At the HSE06@PBE level, a sheet of TaNbMo2O11 in R3m (1 layer) (remark: doubtful) shows an electron affinity of 5.62 eV. According to rev-vdW-DF2, the (100) surface of Cu2GeTe3 in Imm2 (4.3 Å film) has an electron affinity of 4.08 eV.